crystal, system, theory, remark, C 1s core-level shift with respect to C bound to 3 H and N in gaseous bis(dimethylamino)dimethylsilane [eV]
"silanol-terminated SiO2 (α-cristobalite, (101) face) with 4.9 single ≡Si–OH sites per nm²", "C atom (in C5H15N2Si; bonded to 3 H and N; one of 4 alike) of the adsorbed product of the step O-H* + SiMe2(NMe2)2 → O-SiMe(NMe2)2* + CH4, adsorption density 0.61 nm⁻²", PBEsol ΔSCF on r2SCAN+rVV10 geometries, not checked against measurements; the product may have lower forms, 0.07